* HfCuSn (P4/nmm, tetragonal), Zr dopant on a Hf site, 1 of 8 replaced: vdW-DF3-opt2 (remark: doubtful: it includes the strain energy of another functional's geometry) substitution energy -0.43 eV
* RbKAuSb (P2_1/m, monoclinic), Ca dopant on a Rb site, 1 of 8 replaced: PBEsol (remark: doubtful) substitution energy 0.32 eV
* Mg2CdHgSe4 (I-42m), Ga substituting for Hg, 1 in 4: r²SCAN+rVV10 substitution energy 0.15 eV
* monoclinic CaC2-III, Ge dopant on a C site (4-fold site), 1 of 48 replaced: r²SCAN+SOC (remark: doubtful: it includes the strain energy of another functional's geometry) substitution energy 2.61 eV